First-principles data

DFT (r2SCAN) run on a-InGaZnO4 (low density, 4.75 g/cc), O atom (bonded to 3 In and 1 Zn; 2.86 Å from the defect) at an O vacancy holding one H (charge -1; as H on metal; the missing O was bonded to 2 In and 1 Ga; nearest metals Ga at 1.7 Å, In at 2.6 Å, Ga at 3.2 Å, Zn at 3.3 Å and In at 3.5 Å) (remark: such values missed their lab check; a learned potential made the glass; it may ionize in a larger cell; metals trap two of the electrons, and in HSE06 such forms are almost never as stable as charge +1) finished: nuclear quadrupole coupling constant C_Q of ¹⁷O = 2.35 MHz, asymmetry parameter η of the electric field gradient tensor = 0.81
DFT (r2SCAN) run on a-InGaZnO (In:Ga:Zn = 3:1:1), O atom (bonded to 1 In and 2 Ga; 3.92 Å from the defect) at an O vacancy holding one H (charge -1; as H on metal; the missing O was bonded to 2 In and 1 Zn; nearest metals In at 1.6 Å, In at 2.1 Å, In at 2.2 Å, Zn at 2.6 Å and Zn at 3.1 Å) (remark: such values missed their lab check; a learned potential made the glass; it may ionize in a larger cell; metals trap two of the electrons, and in HSE06 such forms are almost never as stable as charge +1) finished: nuclear quadrupole coupling constant C_Q of ¹⁷O = 3.28 MHz, asymmetry parameter η of the electric field gradient tensor = 0.37
HSE06 on r2SCAN geometries run on a-InGaZnO (In:Ga:Zn = 5:1:3), O atom (bonded to 3 In; 3.31 Å from the defect) at an O vacancy holding one H (charge +1; as H on metal; the missing O was bonded to 3 In and 1 Zn; nearest metals In at 2.0 Å, In at 2.4 Å, In at 2.5 Å, Zn at 2.9 Å and In at 3.4 Å) (remark: such values missed their lab check; a learned potential made the glass; the structure isn't a minimum in HSE06) finished: nuclear quadrupole coupling constant C_Q of ¹⁷O = 6.73 MHz
LAK on r2SCAN geometries run on a-InGaZnO (In:Ga:Zn = 2:3:1), O atom (bonded to 1 In and 2 Ga; 3.66 Å from the defect) at interstitial H (charge -1; as a hydroxyl; nearest metals Ga at 2.5 Å, Ga at 2.7 Å, In at 2.8 Å, In at 3.0 Å and Ga at 3.2 Å) (remark: such values missed their lab check; a learned potential made the glass; it may ionize in a larger cell; metals trap two of the electrons, and in HSE06 such forms are almost never as stable as charge +1) finished: nuclear quadrupole coupling constant C_Q of ¹⁷O = 4.97 MHz
HSE06 on r2SCAN geometries run on a-InGaZnO (In:Ga:Zn = 3:2:1), O atom (bonded to 3 In and 1 Ga; 2.72 Å from the defect) at interstitial H (charge -1; as H on metal; nearest metals Ga at 1.8 Å, In at 2.0 Å, Zn at 2.4 Å, In at 2.5 Å and Ga at 2.8 Å) (remark: such values missed their lab check; a learned potential made the glass; usually not the lowest form at this charge; includes a lasting rearrangement of the glass; the sign means little, as η is near 1) finished: nuclear quadrupole coupling constant C_Q of ¹⁷O = 2.45 MHz
DFT (r2SCAN) run on a-InGaZnO (In:Ga:Zn = 4:2:3), O atom (bonded to 1 In and 2 Ga; 3.27 Å from the defect) at an O vacancy (charge 0; the missing O was bonded to 1 In, 1 Ga and 1 Zn; nearest metals Ga at 1.5 Å, Zn at 1.6 Å, In at 2.1 Å, In at 3.2 Å and In at 3.4 Å) (remark: such values missed their lab check; a learned potential made the glass) finished: nuclear quadrupole coupling constant C_Q of ¹⁷O = -4.92 MHz, asymmetry parameter η of the electric field gradient tensor = 0.72
LAK on r2SCAN geometries run on a-InGaZnO (In:Ga:Zn = 10:1:1), O atom (bonded to 3 In; to 3 In and 1 Zn without the defect; 2.75 Å from the defect) at an O vacancy (charge 0; the missing O was bonded to 3 In; nearest metals In at 1.8 Å, In at 2.3 Å, In at 2.3 Å, In at 3.1 Å and In at 3.6 Å) (remark: such values missed their lab check; a learned potential made the glass; it may ionize in a larger cell) finished: nuclear quadrupole coupling constant C_Q of ¹⁷O = 3.01 MHz
HSE06 on r2SCAN geometries run on a-InGaZnO (In:Ga:Zn = 2:1:2), O atom (of a hydroxyl; neighbours Zn at 2.03 Å (which has 5 O), Zn at 2.10 Å (4 O), In at 2.23 Å (5 O); H at 0.976 Å; 0.98 Å from the defect) at interstitial H (charge +1; as a hydroxyl; nearest metals Zn at 2.5 Å, Zn at 2.6 Å, In at 2.8 Å, Zn at 2.9 Å and Zn at 3.0 Å) (remark: such values missed their lab check; a learned potential made the glass) finished: nuclear quadrupole coupling constant C_Q of ¹⁷O = -6.11 MHz, asymmetry parameter η of the electric field gradient tensor = 0.33
DFT (r2SCAN) run on a-InGaZnO (In:Ga:Zn = 5:1:6), O atom (bonded to 2 In, 1 Ga and 1 Zn; 2.55 Å from the defect) at an O vacancy (charge +2; the missing O was bonded to 3 In and 1 Zn; nearest metals In at 2.4 Å, In at 2.5 Å, Zn at 2.7 Å, In at 2.9 Å and Zn at 3.1 Å) (remark: such values missed their lab check; a learned potential made the glass) finished: nuclear quadrupole coupling constant C_Q of ¹⁷O = -2.45 MHz, asymmetry parameter η of the electric field gradient tensor = 0.88
DFT (r2SCAN) run on a-InGaZnO (In:Ga:Zn = 1:1:4), O atom (bonded to 1 Ga and 2 Zn; 3.74 Å from the defect) at interstitial H (charge +1; as a hydroxyl; nearest metals Ga at 2.5 Å, Zn at 2.5 Å, Zn at 2.6 Å, Zn at 2.7 Å and In at 2.8 Å) (remark: such values missed their lab check; a learned potential made the glass) finished: nuclear quadrupole coupling constant C_Q of ¹⁷O = 5.06 MHz, asymmetry parameter η of the electric field gradient tensor = 0.56
r2SCAN with semicore states run on a-InGaZnO (In:Ga:Zn = 2:2:1), O atom (bonded to 2 Ga and 1 Zn at 1.86 to 2.01 Å) (the lower in coupling of 2 such), non-defective cell, melt-quench realization 1 (remark: such values missed their lab check; a learned potential made the glass) finished: nuclear quadrupole coupling constant C_Q of ¹⁷O = 5.32 MHz
LAK on r2SCAN geometries run on amorphous GaZnO_x (Ga/Zn = 1/5), O atom (bonded to 1 Ga and 2 Zn at 1.79 to 1.91 Å), non-defective cell, melt-quench realization 1 (remark: such values missed their lab check; a learned potential made the glass) finished: nuclear quadrupole coupling constant C_Q of ¹⁷O = 3.27 MHz